First-principles data

When an N atom (bonded to 2 C and Zr, and to Si of the surface) of intact adsorbed ZrCp(NMe2)3 on amorphous Si$_3$N$_4$ with NH$_2$ and NH surface densities of 4.3 and 4.3 nm⁻², respectively (adsorbed at an areal density of 0.86/nm²) is calculated with r2SCAN on r2SCAN+rVV10 geometries (remark: one small patch, and a learned potential made the glass; the surface is metastable, as it has a lower form; partly dissociated, with a bond stretched by over 18%; a bond of the surface opens), the ground-state QTAIM charge of N is -1.52 e, the Bader charge of N with the core hole (hole charge included) is -1.33 e and the adsorbate Bader electron gain in the core-hole state (overstates charge transfer) is 0.17. When an N atom (in C4H12N2Sn, which has no bond to the surface; bonded to 2 C and Sn; one of 2 alike) of reacted Sn(NMe2)4 (split into C4H12N2Sn (with no bond to the surface), C2H6N (on Si) and C3H9N (with CH3 from the slab, with no bond to the surface)) on α-cristobalite SiO$_2$(101) surface with 2.4 OSi(CH3)3 and 2.4 OH groups per nm² (adsorbed at an areal density of 0.61/nm²) is calculated with r2SCAN on r2SCAN+rVV10 geometries (remark: one of several forms of this termination; other products may be lower), the ground-state QTAIM charge of N is -1.31 e, the Bader charge of N with the core hole (hole charge included) is -1.20 e, the adsorbate Bader electron gain in the core-hole state (overstates charge transfer) is 0.12 and the spread of initial-state N 1s binding-energy shifts over like sites (maximum minus minimum) is 0.08 eV. When an N atom (in C3H10AlN; bonded to 3 C and Al) of reacted AlH3(NMe3) (split into C3H11AlN (on Co and Si) and H (on Co)) on clean Si-Co-Si trilayer-terminated CoSi$_2$(111) (adsorbed at an areal density of 0.91/nm²) is calculated with r2SCAN on r2SCAN+rVV10 geometries (remark: other products may be lower), the ground-state QTAIM charge of N is -1.29 e. When a surface N atom (bonded to 3 Ga, and to Mo of the adsorbate; 0.1 Å above the adsorbate-free surface's top heavy atom; one of 2 alike) beside the adsorbed product of the step MoO2Cl2 → MoO2Cl* + Cl* on GaN(10$\bar{1}$0) (clean surface) (adsorbed at an areal density of 1.01/nm²) is calculated with r2SCAN on r2SCAN+rVV10 geometries (remark: the product may have lower forms), the ground-state QTAIM charge of N is -1.54 e, the Bader charge of N with the core hole (hole charge included) is -1.32 e and the spread of initial-state N 1s binding-energy shifts over like sites (maximum minus minimum) is 0.19 eV. We ran r2SCAN on r2SCAN+rVV10 geometries on an N atom (in C3H9AlN; bonded to 3 C and Al) of reacted AlH3(NMe3) (split into C3H11AlN (on O and Ru) and H (on Ru)) on Ru(0001) slab with an ordered (2×2) overlayer of O adatoms in threefold hcp positions (¼ monolayer) (adsorbed at an areal density of 0.99/nm²) (remark: other products may be lower) and found that its ground-state QTAIM charge of N is -1.28 e. When an N atom (bonded to 2 C and In, and to Ga of the surface) of intact adsorbed In(NMe2)3 on InGaZnO$_4$ (amorphous, bare surface) (adsorbed at an areal density of 0.86/nm²) is calculated with r2SCAN on r2SCAN+rVV10 geometries (remark: one small patch, and a learned potential made the glass), the ground-state QTAIM charge of N is -1.22 e, the Bader charge of N with the core hole (hole charge included) is -1.18 e and the adsorbate Bader electron gain in the core-hole state (overstates charge transfer) is 0.27. We ran r2SCAN meta-GGA on the H–N complex (H$_{\mathrm{i}}$–N$_{\mathrm{O}}$) in bixbyite Y$_2$O$_3$ (charge 0, atom: N with 1 H at 1.03 Å, 4 Y at 2.31 to 2.39 Å and 1 O at 2.96 Å, part of the defect) and found that its N Bader charge q (ground state) is -1.73 e. When substitutional Ge on the Al site (GeAl) in wurtzite AlN (charge -1, atom: N with 3 Al at 1.86 to 1.88 Å and 1 Ge at 2.02 Å, 2.0 Å from the defect) is calculated with r2SCAN meta-GGA, the N Bader charge q (ground state) is -2.20 e and the change in N Bader charge relative to the perfect crystal is 0.21 e. We ran r2SCAN on r2SCAN+rVV10 geometries on a surface N atom (bonded to H and Si, and to Hf of the adsorbate; level with the adsorbate-free surface's top heavy atom) beside the adsorbed product of the step N-H* + HfCl4 → N-HfCl3* + HCl on (NH$_2$ + H)/Si(100)-(2×1) (one pair per dimer, all NH$_2$ on one side of the row) (adsorbed at an areal density of 0.85/nm²) (remark: the product may have lower forms) and found that its ground-state QTAIM charge of N is -1.76 e and its Bader charge of N with the core hole (hole charge included) is -1.46 e. When an N atom (in C9H17HfN2; bonded to 2 C and Hf, and to Ti of the surface; one of 2 alike) of the adsorbed product of the step HfCp(NMe2)3 → Hf(C5H5)(NMe2)2* + NMe2* on TiN(100) (clean surface) (adsorbed at an areal density of 0.86/nm²) is calculated with r2SCAN on r2SCAN+rVV10 geometries (remark: the program warned about the relaxation's electronic state; the product may have lower forms; the hole is probably overscreened in this small cell), the Bader charge of N with the core hole (hole charge included) is -1.22 e and the adsorbate Bader electron gain in the core-hole state (overstates charge transfer) is 0.70. We ran r2SCAN on r2SCAN+rVV10 geometries on an N atom (bonded to 2 C and Hf, and to Hf of the surface; N-C 1.47 Å, N-Hf 2.28 Å, N-surface Hf 2.29 Å) of intact adsorbed HfCp(NMe2)3 on clean ($\bar{1}$11)-oriented monoclinic HfO$_2$ surface (adsorbed at an areal density of 0.76/nm²) and found that its ground-state QTAIM charge of N is -1.30 e, its Bader charge of N with the core hole (hole charge included) is -1.21 e and its adsorbate Bader electron gain in the core-hole state (overstates charge transfer) is 0.21. When an N atom (bonded to 3 C) of gaseous 1-dimethylamino-2-methyl-2-propanol (Hdmamp) (isolated gas-phase molecule) is calculated with r2SCAN on r2SCAN+rVV10 geometries, the ground-state QTAIM charge of N is -1.13 e and the Bader charge of N with the core hole (hole charge included) is -1.14 e. When an N atom (bonded to 2 C and Si; one of 3 alike) of gaseous tris(dimethylamino)silane (SiH(NMe2)3) (isolated gas-phase molecule) is calculated with r2SCAN on r2SCAN+rVV10 geometries, the ground-state QTAIM charge of N is -1.55 e and the Bader charge of N with the core hole (hole charge included) is -1.32 e. We ran r2SCAN on r2SCAN+rVV10 geometries on an N atom (in N2; bonded to N, and to Ni of the surface) of reacted N2O (split into N2 (on Ni) and O (on Si)) on bare NiSi (010) substrate (Pnma axes, b < a, c) (adsorbed at an areal density of 0.89/nm²) (remark: the thin slab distorts; the surface is metastable, as it has a lower form; other products may be lower) and found that its ground-state QTAIM charge of N is -0.41 e, its Bader charge of N with the core hole (hole charge included) is -0.81 e and its adsorbate Bader electron gain in the core-hole state (overstates charge transfer) is 0.94.